We ran r2SCAN meta-GGA on Zr substituting for Ti (site 2 of 3) in HfTi6SiC4 [P-6m2] (1 in 24) and found that its average DOS within approximately ±0.4 eV of the Fermi level is 0.427 states/eV per atom.
When a neutral gallium-on-magnesium antisite defect (12-fold site) in Mg$_6$CuGa$_2$ [P-62m] (27 atoms per supercell) is calculated with HSE06 hybrid DFT, the average DOS within approximately ±0.4 eV of the Fermi level is 0.330 states/eV per atom.
We ran HSE12s on a tantalum-for-zirconium substitution in Zr$_2$IrNi$_3$Si$_4$ [P-4m2] (1 of 8 replaced) and found that its average DOS within approximately ±0.4 eV of the Fermi level is 0.257 states/eV per atom.
When a neutral vacancy on the oxygen sublattice (site 2 of 3) in RhPO$_5$ [C2/c] (28 atoms per supercell) is calculated with DFT (PBEsol), the average DOS within approximately ±0.4 eV of the Fermi level is 0.392 states/eV per atom, the net spin magnetic moment per cell is 0.000 μB and the highest spin moment of any atom is 0.000 μB.
We ran HSE06 hybrid DFT on Hf$_2$NbC$_3$ [P-3m1] and found that its average DOS within approximately ±0.4 eV of the Fermi level is 0.202 states/eV per atom.
When a neutral Pt-on-Al antisite in PtAlO4 [I41md] (24-atom cell) is calculated with r2SCAN meta-GGA (remark: doubtful: the average over energy may be far from the value at the Fermi level itself, and can even change the other way), the average DOS within approximately ±0.4 eV of the Fermi level is 0.408 states/eV per atom.
We ran DFT-LDA on an antimony-for-sulfur substitution (site 2 of 3) in Mo$_3$VS$_6$Se$_2$ [P-6m2] (1 of 18 replaced) and found that its average DOS within approximately ±0.4 eV of the Fermi level is 0.338 states/eV per atom, its spin polarization P close to the Fermi level is -1.69 %, its net spin magnetic moment per cell is 2.051 μB and its highest spin moment of any atom is 0.629 μB.
When a neutral vacancy on the gold sublattice (site 1 of 7) in Au$_{14}$CuGe [Amm2] (32 atoms per supercell) is calculated with HSE06 hybrid DFT, the average DOS within approximately ±0.4 eV of the Fermi level is 0.282 states/eV per atom.
When güggenite (MgCu$_2$O$_3$) is calculated with r2SCAN meta-GGA, the average DOS within approximately ±0.4 eV of the Fermi level is 0.345 states/eV per atom.
We ran r2SCAN+D3(BJ) on V2Se [P4/nmm] and found that its average DOS within approximately ±0.4 eV of the Fermi level is 0.746 states/eV per atom.
We ran DFT (PBEsol) on a carbon-for-nitrogen substitution in Ba$_3$CrN$_3$ [P6$_3$/m] (1 of 12 replaced) and found that its average DOS within approximately ±0.4 eV of the Fermi level is 0.187 states/eV per atom, its spin polarization P close to the Fermi level is -7.46 %, its net spin magnetic moment per cell is 1.035 μB and its highest spin moment of any atom is 0.037 μB.
When a neutral rhodium-on-ruthenium antisite defect in RuRhAl$_{12}$ [Amm2] (56 atoms per supercell) is calculated with DFT (PBEsol), the average DOS within approximately ±0.4 eV of the Fermi level is 0.334 states/eV per atom.
When a neutral vacancy on the platinum sublattice in CaPtP [P-3m1] (54 atoms per supercell) is calculated with DFT (PBEsol) (remark: doubtful), the average DOS within approximately ±0.4 eV of the Fermi level is 0.506 states/eV per atom.
When Li substituting for Hf in rock-salt HfC [Fm-3m] (1 in 16) is calculated with HSE06 hybrid DFT, the average DOS within approximately ±0.4 eV of the Fermi level is 0.202 states/eV per atom.
When In$_5$Te$_2$Se$_2$S [R3m] is calculated with DFT-LDA, the average DOS within approximately ±0.4 eV of the Fermi level is 0.400 states/eV per atom.
We ran rVV10 on a neutral vacancy on the zirconium sublattice (next to 4 Se and 2 Te) in Zr$_2$Ti$_2$Se$_5$Te$_3$ [P1] (36 atoms per supercell) and found that its average DOS within approximately ±0.4 eV of the Fermi level is 0.362 states/eV per atom.
We ran r2SCAN meta-GGA on a neutral Ag vacancy (7-fold site) in BaAg8Te6 [R-3] (30-atom cell) and found that its average DOS within approximately ±0.4 eV of the Fermi level is 0.577 states/eV per atom.
We ran HSE06+D3(BJ) on a neutral Se-on-S antisite (site 3 of 4) in W3VS4Se4 [P3m1] (36-atom cell) and found that its average DOS within approximately ±0.4 eV of the Fermi level is 0.040 states/eV per atom, its spin polarization P close to the Fermi level is 21.33 %, its net spin magnetic moment per cell is 3.017 μB and its highest spin moment of any atom is 1.127 μB.
We ran optB88-vdW on a tungsten-for-vanadium substitution in hexagonal VB$_2$ (25% W doping) and found that its average DOS within approximately ±0.4 eV of the Fermi level is 0.433 states/eV per atom.
We ran AM05 on W substituting for Ta in Ta2N [P-31m] (1 in 18) and found that its average DOS within approximately ±0.4 eV of the Fermi level is 0.411 states/eV per atom.
We ran HSE06 hybrid DFT on a palladium-for-ruthenium substitution in La$_4$RuZn$_2$ [C2/m] (1 of 4 replaced) and found that its average DOS within approximately ±0.4 eV of the Fermi level is 0.718 states/eV per atom.
We ran r2SCAN meta-GGA on a neutral silicon-on-carbon antisite defect in SnSi$_4$CGe$_4$ [I-4m2] (50 atoms per supercell) and found that its average DOS within approximately ±0.4 eV of the Fermi level is 0.122 states/eV per atom.
We ran AM05 on Cu substituting for Si in Co2HfSi2 [I4/mmm] (1 in 10) and found that its average DOS within approximately ±0.4 eV of the Fermi level is 0.597 states/eV per atom.
When Se substituting for S in Sc6As3PS2 [P-1] (1 in 6) is calculated with HSE06 hybrid DFT, the average DOS within approximately ±0.4 eV of the Fermi level is 0.248 states/eV per atom.